Computed values

crystal	system	functional	remark	0 K thermochemical threshold energy [eV]
the gas-phase dissociative electron attachment e⁻ + FeCp(CO)2 → Fe(CO)2 + Cp⁻	-	ωB97M-V//ωB97X-D3(BJ)	not checked against measurements	2.05
dissociative electron ionisation of an isolated BBrI molecule into BBr⁺, atomic iodine and 2 outgoing electrons	-	B2GP-PLYP-D3(BJ)//ωB97X-D3(BJ)	not checked against measurements	11.55
dissociative electron ionisation of an isolated SiH2F2 molecule into SiH2F⁺, atomic fluorine and 2 outgoing electrons	-	r2SCAN-D4//ωB97X-D3(BJ)	not checked against measurements	14.91
dissociative electron ionisation of an isolated GaFBr molecule into GaF⁺, atomic bromine and 2 outgoing electrons	-	PBE0-D3(BJ)//ωB97X-D3(BJ)	not checked against measurements	11.94
electron-induced loss of a singly charged fluorine cation from gas-phase WHF5 leaving neutral WHF4 and 2 free electrons	-	CCSD(T)//ωB97X-D3(BJ)	not checked against measurements	21.59
V⁺ + I + 2e⁻ channel of gas-phase VI electron ionization	-	B2GP-PLYP-D3(BJ)//ωB97X-D3(BJ)	not checked against measurements; includes a large, rough spin-orbit shift	9.59
gas-phase electron-impact dissociative ionization e + BH3(NH3) → BH3⁺ + NH3 + 2e	-	B2GP-PLYP-D3(BJ)//ωB97X-D3(BJ)	not checked against measurements	12.94
Cl⁻ formation via the gas-phase ion-pair process SeCl + e → Cl⁻ + Se⁺ + e	-	ωB97M-V//ωB97X-D3(BJ)	not checked against measurements	8.85
reaction SeOBr(g) + e⁻ → SeO⁻(g) + Br(g)	-	PBE0-D3(BJ)//ωB97X-D3(BJ)	not checked against measurements	0.51
gas-phase ion-pair formation e⁻ + Al(acac) → Al⁺ + acac⁻ + e⁻	acac: acetylacetonato	r2SCAN-D4//ωB97X-D3(BJ)	not checked against measurements	8.53
gas-phase ion-pair formation e⁻ + GeMeI → GeI⁺ + CH3⁻ + e⁻	-	PBE0-D3(BJ)//ωB97X-D3(BJ)	not checked against measurements	9.89
the gas-phase dissociative electron attachment e⁻ + TiClBr3 → TiClBr2⁻ + Br	-	r2SCAN-D4//ωB97X-D3(BJ)	not checked against measurements	1.53